First-principles data

DFT-PBEsol predicts that the (110) surface of intermetallic MnFeNi2 (No. 47) (4.0 Å thin film) (remark: not the ground state) has a near-Fermi-level density of states (DOS, window half-width ≈ 0.2 eV) of 0.958 states/eV per atom, a spin polarization ratio near the Fermi energy of -48.76 % and a max. atomic spin moment ms of 3.498 Bohr magnetons.